Computed values

monoclinic MoSnSr2O6 (#14) by r2SCAN+U (remark: without LO-TO splitting) => top zone-centre optical mode 780 1/cm
monoclinic K2MoO9P2 (#15) by r²SCAN => K-projected mean phonon frequency 117 1/cm, Mo-projected mean phonon frequency 272 1/cm, P-projected mean phonon frequency 637 1/cm, O-projected mean phonon frequency 496 1/cm
triclinic In2SiS3 (#2) by r2SCAN+SOC (remark: The undoped crystal's own electrons and holes change the coefficient by 10 μV/K or more up to 10¹⁸ per cm³ at 900 K, and the second set's often at heavier doping and lower temperature too. Those values hang on the gap, and on giving electrons and holes the same relaxation time. r2SCAN usually makes a gap too narrow. HSE06 gives these bands a gap of 1.02 eV) => intrinsic Seebeck coefficient at 600 K -23 μV K⁻¹, intrinsic Seebeck coefficient at 900 K -5 μV K⁻¹
trigonal Al2La6SiS14 (#143) by r²SCAN => max. EO coefficient r_ij 1.16 pm/V, maximum electro-optic figure of merit n³r 17.1 pm/V, largest n³r divided by the dielectric constant along the field 0.95 pm/V